Simulation summary

Crystal & Symmetry & System & measured & Functional & Remark & Computed band gap [eV] \\
\hline
Zn2TeS & P4/mmm & - & ZnS0.5Te0.5 (alloy): band gap = 2.36 eV & HSE06 hybrid DFT & - & 0.00 \\
Mn$_5$O$_8$ & C2/m & +1% biaxial strain in the (001) plane & - & DFT (PBEsol) & doubtful: this method may have relaxed the cell to another structure than the given one & 0.00 \\
Ti$_2$LaKO$_6$ & P4/mmm & - & - & PBE0 & - & 4.00 \\
ZnPb$_2$STe$_2$ & P3m1 & - & - & HSEsol & - & 1.46 \\
In2BN3 & P3m1 & - & - & B3LYP & - & 1.68 \\
Ta2NbP3 & P3m1 & - & - & r2SCAN meta-GGA & - & 0.00 \\
WS$_2$ & P6$_3$/mmc & +1.2% biaxial strain in the (0001) plane & unstrained WS2 (2H, P63/mmc): band gap = 1.4 eV (bulk, indirect) & DFT (PBE) & - & 0.87 \\
Mg$_3$Sb$_2$ & P$\bar{3}$m1 & -2% biaxial strain in the (10-10) plane & unstrained Mg3Sb2 (α, P-3m1): band gap = 0.82 eV (298 K) & PW91 & doubtful: so small a gap may close between the k-points & 0.02 \\